When the reaction [C2H3O2]* + Ru(dmpd)2 → dmpd* + [C2H3O2]Ru(dmpd) (Ru(dmpd)2 = bis(2,4-dimethylpentadienyl)ruthenium) at a full inhibitor layer of acetic acid (bound by AcOH + NH2* → C2H3O2* + NH3; 4.3 per nm²) on amorphous Si3N4 with 4.3 NH2 and 4.3 NH per nm² (1.16 nm² cell) is calculated with r2SCAN+rVV10 (remark: not checked against measurements; from a constrained structure, not a true saddle; its edge-sharing tetrahedra may be unusually reactive; one patch of a glass that a learned potential made; the slab has a lower form), the ΔE_TS (vs. separated reactants) is 4.82 eV and the surface reaction barrier starting from the adsorbed state is 5.64 eV.
When the reaction Ru(EtCp)2 → C14H17Ru* + H* (by C-H scission; Ru(EtCp)2 = bis(ethylcyclopentadienyl)ruthenium) at a full inhibitor layer of ethanol (bound by EtOH → C2H5O* + ½ H2; 5.7 per nm²), less one molecule per cell, on clean (0001) facet of Ru (1.57 nm² surface unit cell) is calculated with rev-vdW-DF2//r2SCAN+rVV10 (remark: not checked against measurements; an unconfirmed saddle; the inhibitors move aside, over an unknown barrier), the ΔE_TS (vs. separated reactants) is 0.60 eV, the surface reaction barrier starting from the adsorbed state is 1.20 eV and the transition-state energy difference between the inhibited and uninhibited surfaces (inhibited − uninhibited, each at its best site) is 2.43 eV.
When the reaction B-C + NH3 → B-NH2 + H-C of one molecule with one B-C bond in amorphous Si28B24N54C8H10 cell representing SiBCN with 8 at.% H (for a single B–C bond of 1.62 Å chosen as representative, the attacked B having 2 N and 1 C nearest neighbours and the leaving C having 3 B and 1 Si, at 104°, 113° and 133° to the bond) is calculated with r2SCAN+rVV10 (remark: barely checked against measurements; the glass is a bond-switching model; this glass's gap and easiest reactions may be those of defects; probably about 0.2 eV too low, to judge by coupled cluster on molecules), the transition-state energy relative to the gas-phase molecule and pristine glass is 2.02 eV.
When the reaction Si-O + H2 → Si-H + H-O of one molecule with one Si-O bond in amorphous carbon-doped silicon oxide (SiCOH) with a methyl/Si molar ratio of two thirds (represented by Si27C18O45H54) (single site chosen for a low-energy transition state: bond length 1.64 Å, Si under attack with 3 O and 1 C neighbors, departing O with 2 Si neighbors and a bond angle of 127°) is calculated with rev-vdW-DF2 on r2SCAN+rVV10 geometries (remark: barely checked against measurements; the glass is a bond-switching model; probably about 0.2 eV too low, to judge by coupled cluster on molecules), the transition-state energy relative to the gas-phase molecule and pristine glass is 2.35 eV and the barrier to reaction from the molecule's energetically most favourable state beside the bond is 2.26 eV.
When the reaction O-[C3H9Si]* + Mo(NtBu)2(NMe2)2 → O-Mo(NtBu)2(NMe2)* + [C3H9Si]NMe2 (Mo(NtBu)2(NMe2)2 = bis(tert-butylimido)bis(dimethylamido)molybdenum) at a full inhibitor layer of (dimethylamino)trimethylsilane (bound by SiMe3(NMe2) + H* → SiC3H9* + C2H7N; 2.8 per nm²), less one molecule per cell, on amorphous SiO2 film surface with an areal OH density of 4.1/nm² (1.45 nm² surface unit cell) is calculated with optB88-vdW//r2SCAN+rVV10 (remark: not checked against measurements; an unconfirmed saddle; one patch of a glass that a learned potential made; the slab has a lower form), the ΔE_TS (vs. separated reactants) is 1.19 eV and the surface reaction barrier starting from the adsorbed state is 2.24 eV.
We ran HSE06-D3(BJ)//r2SCAN+rVV10 on the reaction ZrCp(NMe2)3 → Zr(C5H5)(NMe2)2* + NMe2* (ZrCp(NMe2)3 = (cyclopentadienyl)tris(dimethylamido)zirconium) on amorphous HfO2 film surface with an areal OH density of 6.7/nm² (1.19 nm² surface unit cell) (remark: r2SCAN+rVV10 missed its lab check on barriers; a lower path may exist; one patch of a glass that a learned potential made; the saddle may be that of another motion) and found that its ΔE_TS (vs. separated reactants) is -0.40 eV.
We ran HSE06-D3(BJ)//r2SCAN+rVV10 on the reaction O-H* + WCl5 → O-WCl4* + HCl at a full inhibitor layer of (dimethylamino)trimethylsilane (bound by SiMe3(NMe2) + H* → SiC3H9* + C2H7N; 2.7 per nm²), less one molecule per cell, on amorphous Al2O3 film surface with an areal OH density of 7.2/nm² (1.11 nm² surface unit cell) (remark: not checked against measurements; an unconfirmed saddle; one patch of a glass that a learned potential made; the slab has a lower form) and found that its ΔE_TS (vs. separated reactants) is -1.53 eV, its surface reaction barrier starting from the adsorbed state is 0.24 eV and its transition-state energy difference between the inhibited and uninhibited surfaces (inhibited − uninhibited, each at its best site) is 0.01 eV.
We ran optB88-vdW//r2SCAN+rVV10 on the reaction MoO2Cl2 → MoO2Cl* + Cl* at a full inhibitor layer of 3-hexyne (bound by hexyne → C6H9* + ½ H2; 3.4 per nm²) on clean (110) facet of W (1.48 nm² surface unit cell) (remark: not checked against measurements; the top may be a constrained point on the way into the layer) and found that its ΔE_TS (vs. separated reactants) is -0.07 eV.
When the reaction Ru(dmbd)(CO)3 → Ru(dmbd)(CO)2* + CO* (Ru(dmbd)(CO)3 = tricarbonyl(2,3-dimethylbutadiene)ruthenium) at a full inhibitor layer of butanal (bound by butanal → C4H7O* + ½ H2; 5.6 per nm²) on bare TiN(100) slab (1.78 nm² surface unit cell) is calculated with optB88-vdW//r2SCAN+rVV10 (remark: not checked against measurements; a higher saddle may lie on the way; from a constrained structure, not a true saddle; the inhibitors move aside, over an unknown barrier; the true top may be higher), the ΔE_TS (vs. separated reactants) is 2.26 eV, the surface reaction barrier starting from the adsorbed state is 3.13 eV and the transition-state energy difference between the inhibited and uninhibited surfaces (inhibited − uninhibited, each at its best site) is 3.10 eV.
We ran optB88-vdW//r2SCAN+rVV10 on the reaction Ru(EtCp)2 → C14H17Ru* + H* (by C-H scission; Ru(EtCp)2 = bis(ethylcyclopentadienyl)ruthenium) at a full inhibitor layer of ethanethiol (bound by EtSH → C2H5S* + ½ H2; 6.1 per nm²), less one molecule per cell, on clean (111) facet of Cu (1.48 nm² surface unit cell) (remark: not checked against measurements) and found that its ΔE_TS (vs. separated reactants) is 0.81 eV, its surface reaction barrier starting from the adsorbed state is 1.82 eV, its transition-state energy difference between the inhibited and uninhibited surfaces (inhibited − uninhibited, each at its best site) is 0.64 eV and its final-state energy with products adsorbed, relative to reactants at infinite separation is 0.37 eV.
We ran rev-vdW-DF2//r2SCAN+rVV10 on the reaction [C4H10O3P]H* + Hf(NMe2)4 → [C4H10O3P]Hf(NMe2)3* + HNMe2 (Hf(NMe2)4 = tetrakis(dimethylamido)hafnium) at a full inhibitor layer of butylphosphonic acid (bound by BuPO3H2 + OH* → PC4H10O3* + H2O; 3.4 per nm²) on amorphous TiO2 film surface with an areal OH density of 4.1/nm² (1.46 nm² surface unit cell) (remark: not checked against measurements; from a constrained structure, not a true saddle; one patch of a glass that a learned potential made) and found that its ΔE_TS (vs. separated reactants) is -0.96 eV.
We ran HSE06-D3(BJ)//r2SCAN+rVV10 on the reaction [C4H9S]* + MoCl5 → Cl* + [C4H9S]MoCl4 at a full inhibitor layer of butanethiol (bound by BuSH + OH* → C4H9S* + H2O; 5.7 per nm²) on wurtzite CoO(0001) with 5.7 bridging OH per nm² (a model of cobalt's native oxide) (1.40 nm² cell) (remark: not checked against measurements; a higher saddle may lie on the way; from a constrained structure, not a true saddle; its electronic state is in doubt) and found that its ΔE_TS (vs. separated reactants) is 1.38 eV and its surface reaction barrier starting from the adsorbed state is 1.70 eV.
We ran rev-vdW-DF2 on r2SCAN+rVV10 geometries on the reaction Si-O + HBr → Si-Br + H-O of one molecule with one Si-O bond in glassy Si2N2O (averaged over 3 representative bonds) (remark: barely checked against measurements; a learned potential made the glass; probably about 0.2 eV too low, to judge by coupled cluster on molecules; many such bonds gave no path; at some sites the attacked bond doesn't fully break) and found that its transition-state energy relative to the gas-phase molecule and pristine glass is 3.41 eV and its barrier to reaction from the molecule's energetically most favourable state beside the bond is 1.30 eV.
We ran r2SCAN+rVV10 on the reaction Mo(CO)6 → Mo(CO)5* + CO* at a full inhibitor layer of 1,3-dimethylimidazol-2-ylidene (bound by IMe → C5H7N2* + ½ H2; 2.6 per nm²) on clean (110) facet of Mo (1.54 nm² surface unit cell) (remark: not checked against measurements; an unconfirmed saddle; the inhibitors move aside, over an unknown barrier) and found that its ΔE_TS (vs. separated reactants) is 1.00 eV, its surface reaction barrier starting from the adsorbed state is 1.58 eV and its transition-state energy difference between the inhibited and uninhibited surfaces (inhibited − uninhibited, each at its best site) is 6.31 eV.
We ran HSE06-D3(BJ)//r2SCAN+rVV10 on the reaction MoCl5 → MoCl4* + Cl* at a full inhibitor layer of 3-hexyne (bound by hexyne + H* → C6H11*; 2.7 per nm²) on amorphous MoO3 with 4.1 × 10¹⁴ OH/cm² (model of Mo native oxide) (1.46 nm² surface unit cell) (remark: not checked against measurements; an unconfirmed saddle; its electronic state is in doubt; may be too low, as electrons probably enter the slab's coarsely sampled conduction band; one patch of a glass that a learned potential made) and found that its ΔE_TS (vs. separated reactants) is -0.90 eV and its transition-state energy difference between the inhibited and uninhibited surfaces (inhibited − uninhibited, each at its best site) is -0.48 eV.
We ran r2SCAN+rVV10 on the reaction Si-H + H2O → Si-OH + H2 of one molecule with one Si-H bond in amorphous Si46N32C26H28 (SiCN:H, [H] = 21 at.%) (cleavage of one typical 1.46 Å bond between the attacked Si (bonded to 1 H, 3 N) and H (bonded to 1 Si)) (remark: barely checked against measurements; the glass is a bond-switching model; this glass's gap and easiest reactions may be those of defects; probably about 0.2 eV too low, to judge by coupled cluster on molecules) and found that its transition-state energy relative to the gas-phase molecule and pristine glass is 1.64 eV.
We ran rev-vdW-DF2//r2SCAN+rVV10 on the reaction HfCl4 → HfCl3* + Cl* at a full inhibitor layer of butanethiol (bound by BuSH + OH* → C4H9S* + H2O; 5.6 per nm²), less one molecule per cell, on Cu2O(100) with 5.6 bridging OH/nm² (model of native copper oxide) (1.43 nm² surface unit cell) (remark: not checked against measurements; from a constrained structure, not a true saddle; the top may be a constrained point on the way into the layer) and found that its ΔE_TS (vs. separated reactants) is 0.69 eV and its transition-state energy difference between the inhibited and uninhibited surfaces (inhibited − uninhibited, each at its best site) is 1.50 eV.
We ran optB88-vdW//r2SCAN+rVV10 on the reaction Ru(tmm)(CO)3 → Ru(tmm)(CO)2* + CO (Ru(tmm)(CO)3 = tricarbonyl(trimethylenemethane)ruthenium) at a full inhibitor layer of trimethoxy(propyl)silane (bound by Si(nPr)(OMe)3 + H* → SiC5H13O2* + CH4O; 1.6 per nm²), less one molecule per cell, on amorphous Ta2O5 film surface with an areal OH density of 4.7/nm² (1.27 nm² surface unit cell) (remark: not checked against measurements; an unconfirmed saddle; one patch of a glass that a learned potential made; the slab has a lower form) and found that its ΔE_TS (vs. separated reactants) is 0.71 eV, its surface reaction barrier starting from the adsorbed state is 1.52 eV and its transition-state energy difference between the inhibited and uninhibited surfaces (inhibited − uninhibited, each at its best site) is 0.16 eV.
When the reaction Si-H + HF → Si-F + H2 of one molecule with one Si-H bond in hydrogenated a-Si containing 10 atomic percent hydrogen (represented by H12Si108) (one typical site, bond length 1.5 Å, first shell of attacked Si: H 1.50 Å, Si 2.35 Å, Si 2.36 Å, Si 2.36 Å, first shell of leaving H: 1 Si) is calculated with rev-vdW-DF2 on r2SCAN+rVV10 geometries (remark: barely checked against measurements; a learned potential made the glass; some cells of the glass have a lower form; probably about 0.2 eV too low, to judge by coupled cluster on molecules), the transition-state energy relative to the gas-phase molecule and pristine glass is 1.28 eV.
We ran rev-vdW-DF2 on r2SCAN+rVV10 geometries on the reaction P-O + H2O → P-OH + H-O of one molecule with one P-O bond in P2O5-SiO2 glass with an atomic ratio Si:P of 8:1 (model composition Si32P4O74) (attack on P bonded to 4 O, cleaving one typical 1.59 Å bond to O that bridges 2 P at 133°) (remark: barely checked against measurements; the glass is a bond-switching model; probably about 0.2 eV too low, to judge by coupled cluster on molecules; the highest of 2 saddles; the H passes by way of another atom; a higher saddle may lie on the way) and found that its transition-state energy relative to the gas-phase molecule and pristine glass is 1.38 eV and its barrier to reaction from the molecule's energetically most favourable state beside the bond is 1.86 eV.